Simulation summary

[RPBE//rev-vdW-DF2] Co(acac)3 adsorbed on Co/Si-terminated CoSi(100) precovered with 5.1 Cl per nm², 1.56 nm² cell, acac: acetylacetonate (remark: the same calculation in rev-vdW-DF2 missed its lab check on clean surfaces): adsorption energy (negative if bound) = 0.37 eV
[r2SCAN+rVV10] 3C-SiC(001)-2×1, otherwise covered with H, reaction SiHCl(g) → SiHCl* (addition to dangling bonds; one Si atom bonds to the bare site) at a bare Si atom, a neighbouring Si bears H, 1.52 nm² cell: length of the new Si-Si bond in the product = 2.35 Å
[r2SCAN+rVV10] β-Si3N4(0001) with 6.0 NH2 and 6.0 NH per nm², reaction N-H* + As(NMe2)3 → N-As(NMe2)2* + HNMe2 (first ligand exchange), 1.50 nm² cell (remark: this method missed its lab check on barriers; includes a rearrangement after desorption): overall barrier (largest rise from any state to a later one, desorption included) = 1.31 eV
[r2SCAN+rVV10] isolated slab with 6 metal-atom layers built from bulk ferroelectric Pca21 HfO₂ in the (010) orientation, polar axis c, with 2 H2O taken up on each face per 26 Å² cell (remark: this method missed its lab check; the bare film is only metastable): energy change from the bare film (per H2O taken up, negative if favorable) = -2.027 eV
[r2SCAN] Fe at the Σ3 (112)[1-10] symmetric tilt grain boundary in bcc Mo, substituting on the most open Mo site, one solute atom per 0.73 nm² (remark: this method missed its lab check): segregation energy from a substitutional site in bulk Mo (negative if bound) = 0.05 eV
[r2SCAN] beta-Ga2O3 [C2/m], vacancy of Ga next to interstitial H, on the Ga site with 4 O neighbours at a mean 1.84 Å, net spin 2 μB at charge +2 and 1 μB at charge +1 (remark: the same atoms are lower as another defect; such energies were too low in their lab check): vertical emission energy if radiative (electron capture at charge +2) = 0.59 eV
[RPBE on rescaled r2SCAN geometries] one bromine atom introduced into the amorphous Ta₃₆Si₁₄N₅₀ structure, in one cell, at the most stable site, with nearby atoms Ta 2.74, N 2.83, Si 2.86, Ta 2.88, N 2.94, Ta 2.95, N 3.00, Ta 3.06, Ta 3.14, Ta 3.46 Å away, without zero-point energy (remark: not checked against measurements; a most stable site has a host atom moved to another place, and a lower one may have been missed; a learned potential made the glass): solution energy at the most stable site (per atom, from Br2 gas) = 0.46 eV
[r2SCAN] ruthenium oxide [P4₂/mnm], F bound to the Ru vacancy, F next to 2 Ru and 2 O, host O displaced off the lattice sites (remark: run without spin, though r2SCAN would give the crystal moments; rough, from a coarse k-mesh): relaxation volume = 3.1 Å³
[DD-RSH-CAM] zinc(II) oxide, P atom occupying an O lattice site (PO): distance from the P atom to its nearest neighbour, O (charge +7) = 1.53 Å, displacement of the P atom from the lattice site (charge +7) = 1.80 Å, distance from the P atom to its nearest neighbour, O (charge +3) = 1.56 Å, displacement of the P atom from the lattice site (charge +3) = 2.31 Å
[PBEsol on r2SCAN geometries] elemental silver [Fm-3m], La dissolved (remark: the same calculation in r2SCAN missed its lab check on differences between solutes): equilibrium activation energy of diffusion by vacancies, from its most stable site = 1.29 eV
[HSE06 on r2SCAN geometries] amorphous oxide of In and Ga in the atomic ratio 1:2, In atom (bonded to 5 O; 2.94 Å from the defect) at an O vacancy (charge +2; the missing O was bonded to 2 In and 1 Ga; nearest metals In at 2.1 Å, Ga at 2.2 Å, In at 2.5 Å, In at 2.9 Å and In at 3.1 Å) (remark: such values missed their lab check, which had only other elements; a learned potential made the glass; includes a lasting rearrangement of the glass): quadrupole coupling C_Q of ¹¹⁵In = 149 MHz
[r2SCAN+rVV10] SiH₂Cl₂ on unpassivated TiC(100), coverage 0.82 per nm², intact (remark: this method missed its lab check; at best metastable, as a reacted form is lower in r2SCAN+rVV10): adsorption energy (negative if bound) = -1.47 eV
[RPBE on r2SCAN geometries] boron nitride [F-43m], B primary knock-on atom (PKA), bonded to 4 N, 184-atom cell at 0 K, kicked along [-1 -0.72 0.65], 11° from pointing at a bonded neighbour, on a line that passes 0.3 Å from the N atom 1.5 Å ahead, one trajectory after a recoil of 35.7 eV (remark: not checked against measurements): potential energy over the perfect crystal's (at the trajectory's highest frame) = 26.16 eV
[HSE06+D3(BJ)] O interstitial near the amorphous SiO₂/monolayer MoS₂ interface, 0.2 Å into the monolayer MoS2 from interface 1, bonded to 1 S at charge 0, bonded to 1 S at charge -2 (remark: one site in one model; one charge is only metastable; a charge may be bound only by the small cell; this method missed its lab check): transition level above valence band of monolayer MoS2 (0/-1) = 2.21 eV, transition level below conduction band of monolayer MoS2 (0/-1) = -0.09 eV, transition level above valence band of amorphous SiO2 (0/-1) = 4.91 eV, transition level below conduction band of amorphous SiO2 (0/-1) = 2.56 eV
[HSE06 on r2SCAN geometries] MgZnO₂, Pmc2₁ phase, with 6.25% of Mg replaced by Hf (1.3 × 10^21 cm^-3), ordered alloy, periodic array of neutral dopants, at the undoped r2SCAN lattice, no spin-orbit coupling (remark: not checked against measurements): dopant scattering potential for electrons (rms matrix element times cell volume, between states 0.74 Å⁻¹ apart and 1.26 eV from the band edge) = 88 eV Å³
[r2SCAN] excess Ir atom in non-crystalline MgAl₂O₄, charge 0, mean over cells (remark: a learned potential made the glass): Bader charge of Ir (at the start of migration) = -0.36 e, net spin moment (at the start of migration) = 1 μB, distance from Ir to its nearest atom (at the start of migration) = 2.03 Å, strain energy of the glass (at the start of migration) = 1.67 eV